Simulation summary

* trigonal La$_3$In$_2$Ga (P-3m1, no. 164), uniaxial strain ε = +0.75% along [11-20]: PET-OMAD-S (machine-learned potential) (remark: doubtful: this method may have relaxed the cell to another structure than the given one) volume per atom 28 Å^3/atom